Calculated properties

Task: estimate the DFT (PBE) result for TiPtGe (F-43m) (on the lattice of HfPtGe).
Answer: lowest Γ-point phonon frequency excluding acoustic modes (imaginary reported as negative) 157.8 cm-1, mean electronic dielectric constant ε∞ 22.19, direction-averaged n(0) 4.710 and ne − no 0.000

Task: estimate the DFT (PBE) result for orthorhombic Fe₅Ni (Cmmm).
Answer: lattice parameter a 4.025 angstrom, unit-cell edge length b 12.06 angstrom, lattice constant c 2.874 angstrom, density 8.044 g/cc, average nearest-neighbor distance 2.464 angstrom and minimum first-shell distance around Fe 2.459 angstrom

Q: What does DFT (r2SCAN) give for a 2D sheet of GaSe?
A: The computed minimum direct band gap is 2.582 eV.

Q: What does revTPSS give for HfZr3O8 (Pm) (-2.4% biaxial strain in the (001) plane)?
A: The computed minimum direct band gap is 4.497 eV.